DFT results

We ran PET-OMat-S (machine-learned potential) on VWN2 in Pmm2 (remark: without LO-TO splitting) and found that its highest optical phonon frequency at Γ is 632 cm^-1. When Al$_2$GaAs$_3$ in #156 is calculated with PBEsol (remark: without LO-TO splitting), the highest optical phonon frequency at Γ is 369 cm^-1. We ran MACE-MPA-0 (machine-learned potential) on InSnTe2 in P4/mmm (+1% biaxial strain in the (001) plane, other dimensions held) (remark: without LO-TO splitting) and found that its highest optical phonon frequency at Γ is 79 cm^-1. When SnSi11 in P-4m2 (+1% biaxial strain in the (001) plane) is calculated with PET-OMat-S (machine-learned potential) (remark: without LO-TO splitting), the highest optical phonon frequency at Γ is 486 cm^-1.